Computed values

With r²SCAN, we obtain for substitutional Ir in Al (Fm-3m, No. 225) a magnetic moment of Ir of 0 μB, a relaxation volume of -8.2 Å³ and a shortest Ir-Al distance of 2.76 Å.